amorphous InGaZnO4 of low density (4.75 g/cm³), Zn atom (bonded to 4 O; 3.29 Å from the defect) at interstitial H (charge -1; as H on metal; nearest metals Ga at 1.6 Å, In at 2.9 Å, Zn at 2.9 Å, In at 3.1 Å and Zn at 3.1 Å)
functional: HSE06 on r2SCAN geometries
remark: such values missed their lab check; a learned potential made the glass; the structure isn't a minimum in HSE06; usually not the lowest form at this charge; includes a lasting rearrangement of the glass
⁶⁷Zn NQCC (C_Q): 27.3 MHz

rearranged form of bare monoclinic HfO2(001), after adsorbing 2.8 HF per nm², reaction HF(g) → HF(surface, split or whole), 1.05 nm² cell
functional: rev-vdW-DF2//r2SCAN+rVV10
remark: not checked against measurements; a rebuilt layer, which a real surface needn't reach
integral reaction energy at this coverage, averaged from zero coverage: -2.26 eV
mean reaction energy between 0.9 nm⁻² and this coverage: -2.06 eV